First-principles data

We ran r2SCAN+rVV10//rev-vdW-DF2 on CH$_2$CHCC adspecies on the Al termination of Al$_3$Ta(110) (remark: the same calculation in rev-vdW-DF2 missed its lab check) and found that its formation energy (against CH4(g) and H2(g)) is 5.66 eV.